{"compound": "TaC", "space_group": "Fm-3m", "system": "I_i migration, kick-out configuration with I in place of C at the energy minimum, taken at the highest saddle for 3D migration, with 4 C and 4 Ta around I", "method": "DFT (r2SCAN)", "d_min(I-C) [Å]": 2.05, "d_min(I-Ta) [Å]": 2.43, "I offset from the nearest ideal C position [Å]": 1.52, "I jump distance [Å]": 2.70}